Calculated properties

At the TM level, Pd2Cd5Au (Cmmm) shows a mean density of states in a window of roughly ±0.4 eV centred on EF of 0.332 states/eV per atom.
According to LDA, Al1 Mo2 (P-3m1) has a mean density of states in a window of roughly ±0.4 eV centred on EF of 0.519 states/eV per atom.